Computed values

HfMo3S6Te2 in P3m1 by vdW-DF3-opt2 => computed band gap 0.0 eV
cubic Cu1 Li1 in No. 221 by r2SCAN (remark: doubtful) => average band velocity magnitude at EF 9.731 10⁵ m/s
cubic Mg1 Se4 Zn3 in No. 215 by PET-MAD-S 1.6 (machine-learned potential) => wavenumber of the lowest-lying optical phonon at the Brillouin zone centre (negative if imaginary) 72.74 1/cm, directionally averaged lattice thermal conductivity κL at 300 K 14.92 W/(m·K), average κL at 300 K (isotopically pure) 15.91 W/(m·K)
tetragonal Ba1 F1 Ni1 P1 in No. 129 by HISS => V/N 19 Å³ per atom